DFT results

Formula  Space group  System  Theory  Remark  Result
the gas-phase abstraction SiH2Cl2 + CH3 → SiH2Cl + CH3Cl  -  -  transition-state theory with Eckart tunneling on CCSD(T)//ωB97X-D3(BJ)  this method's rates of abstraction were about tenfold off measurements  log10 k at 100 °C (high-pressure limit, k in cm³ molecule⁻¹ s⁻¹) -32.2; log10 k at 200 °C (high-pressure limit, k in cm³ molecule⁻¹ s⁻¹) -27.9; log10 k at 300 °C (high-pressure limit, k in cm³ molecule⁻¹ s⁻¹) -25.0; log10 k at 400 °C (high-pressure limit, k in cm³ molecule⁻¹ s⁻¹) -23.0
near-interface C dangling bond backed by three Si, Al₂O₃ on 4H-SiC(0001)  -  1.0 Å into the 4H-SiC from interface 2, the C face, (000-1), of 4H-SiC against Al2O3  HSE06  one site in one model; one charge is only metastable; this method failed its lab check  fixed-geometry +1 → 0 level above the valence-band edge of 4H-SiC 0.30 eV; structural relaxation energy after vertical charging, q = +1 to q = 0 0.50 eV; configuration coordinate displacement ΔQ for the +1/0 transition 1.2 amu^½ Å
amorphous multicomponent oxide with In, Ga and Zn cations in a mole ratio of 1:3:2  -  O atom (neighbours Ga at 1.84 Å (which has 4 O), Ga at 1.86 Å (4 O), Zn at 1.99 Å (4 O); 2.53 Å from the defect) at an O vacancy holding one H (charge -1; as H on metal; the missing O was bonded to 3 Ga and 1 Zn; nearest metals Ga at 2.0 Å, Ga at 2.2 Å, Ga at 2.4 Å, Zn at 2.4 Å and Ga at 3.0 Å)  HSE06 ΔSCF on r²SCAN geometries  not checked against measurements; a learned potential made the glass; it may ionize in a larger cell; metals trap two of the electrons, and in HSE06 such forms are almost never as stable as charge +1; includes a lasting rearrangement of the glass; without the cell's charged background, about 0.2 eV higher per unit of positive charge  ΔBE(O 1s) relative to the O mean in the defect-free film 0.38 eV
Br–Sb pair (neutral atoms, isolated)  -  lowest electronic state found, relative to the separate atoms  scalar-relativistic LDA  not checked against measurements  interatomic potential at 1.3 Å 59.64 eV; interatomic potential at 1.4 Å 39.21 eV; interatomic potential at 1.5 Å 25.12 eV; interatomic potential at 1.6 Å 15.38 eV; interatomic potential at 1.8 Å 4.135 eV; interatomic potential at 2 Å -0.930 eV
monoclinic (P21/c) Hf0.5Zr0.5O2 with Al on 12.5% of the cation sites and W on 6.25% of the cation sites  -  stress-free, one quasi-random Hf13Zr13Al4W2O64 cell  r²SCAN  not checked against measurements  short lattice constant of the pseudocubic cell 5.087 Å; intermediate pseudocubic lattice constant 5.100 Å; largest of the three pseudocubic cell lengths 5.333 Å
gaseous W(CO)2  -  name: dicarbonyltungsten  ωB97X-D3(BJ)  -  q_Hirshfeld(W) 0.33 e; charge per CO ligand (Hirshfeld) -0.17 e; Hirshfeld spin population on the W atom 1.82; Hirshfeld spin per CO 0.09
aqueous [Cr(NH3)2(H2O)4]³⁺  -  octahedral, quartet  B3LYP-D4/C-PCM with no outer waters  -  harmonic frequency of the highest-energy normal mode 3788 cm^-1
ZrHfO₄  #2  interstitial C, an ordered alloy, with the pure elements as reservoirs  r²SCAN with HSE06 band edges  a lower state may be missing; not checked against measurements  formation energy (E_F = E_g/2) 4.15 eV; energetically most favorable charge state, Fermi level halfway between VBM and CBM 2 e
bare W(110)  -  O atom (bonded to C and Hf) of intact adsorbed Hf(OMe)4, coverage 0.88 per nm²  PBEsol ΔSCF on r²SCAN+rVV10 geometries  not checked against measurements  core-level O 1s binding-energy shift (relative to O bonded to C and Hf in gaseous Hf(OMe)4, after adding the adsorbate-free surface's work function) -0.52 eV
hydroxylated (0001) surface of wurtzite ZnO with 5.6 bridging OH groups per nm²  -  surface Zn atom (bonded to 3 O, and to O of the adsorbate; 1.2 Å below the adsorbate-free surface's top heavy atom) beside the adsorbed product of the step O-ZnEt* + H2O → O-Zn(OH)* + C2H6 (earlier: ZnEt2 binds at O-H and loses Et as C2H6), coverage 0.92 per nm²  r²SCAN ΔSCF on r²SCAN+rVV10 geometries  its lab check passed, but had no case like this; the slab has an unscreened polarization field; the slab's own field lowers the top's lines by roughly 0.2 eV against the substrate's; the product may have lower forms  XPS chemical shift of Zn 2p3/2 from the substrate component 0.15 eV; Zn 2p3/2 BE shift from the substrate line (initial-state part only) -0.16 eV
three-coordinated Si defect (2 × Si, 1 × O neighbors) near the interface of Si(001) with a SiO₂/HfO₂ stack, SiO₂ next to the Si  -  0.6 Å into the Si from interface 1, the upper (001) face of Si against SiO2, total charge 0, reaction: Si-Cl + H2O → Si-OH + HCl  HSE06  one path at one site in one model; the bonds that change differ from those named; not checked against measurements  initial-state energy relative to the isolated neutral passivated site and gas-phase H₂O 1.90 eV; saddle-point energy measured from the neutral passivated site and a gas-phase H₂O molecule at infinite separation 2.37 eV; energy of the final state with respect to the neutral passivated site alone and a free H₂O molecule -0.77 eV
amorphous multicomponent oxide with In, Ga and Zn cations in a mole ratio of 1:4:1  -  O atom (bonded to 2 Ga and 1 Zn at 1.84 to 1.97 Å), defect-free, quenched sample 1  r²SCAN with semicore states  such values missed their lab check; a learned potential made the glass  nuclear quadrupole coupling constant C_Q of ¹⁷O 4.48 MHz